transition-state theory on optB88-vdW//r2SCAN+rVV10 predicts that bis(cyclopentadienyl)dihydridomolybdenum adsorbed on a full inhibitor layer of bis(dimethylamino)dimethylsilane (bound by SiMe2(NMe2)2 + H* → SiC4H12N* + C2H7N; 2.1 per nm²) on a-SiO$_2$ slab with 4.1 surface OH per nm² (cell footprint 1.45 nm², gas pressure set to 10 Pa) (remark: not checked against measurements; one patch of a glass that a learned potential made; the slab has a lower form; with estimated vibrations) has a log10 of the equilibrium fractional coverage by the intact molecule, ignoring reactions (250 °C) of -3.5.